According to PBEsol on HSE06 geometries, a Ga–O defect pair (Ga_Al–O_N) in aluminum nitride (AlN) (charge 0, spin 1/2, about Cs symmetry, nucleus: Al with 4 N at 1.87 to 1.90 Å, 6.27 Å from the atom with the most spin, mean of 2 alike) (remark: this charge is never the stable one) has an aluminum-27 nuclear quadrupole coupling eQV_zz/h of 2.14 MHz and a site spin magnetisation (Voronoi-cell integration) of 0.003 electrons.